| compound | case | theory | remark | IR band intensity per simulation cell (electric field along the surface normal) [km/mol] |
|---|---|---|---|---|
| a-SiO₂ (4.1 OH/nm²) | band of the skeletal bend at N bonded to two C and Hf (mixed with the skeletal bend at Hf bonded to N and three O; one mode per cell) at the reacting site after the step (O)2Hf(NEtMe)2* + H2O → (O)2Hf(NEtMe)(OH)* + HNEtMe (earlier: Hf(NEtMe)4 binds at O-H and loses NEtMe as HNEtMe, then the grafted group loses NEtMe as HNEtMe to another O-H), 1.5 nm² cell | rev-vdW-DF2 | not checked against measurements; one small patch, and a learned potential made the glass; the product may have lower forms | 2.3 |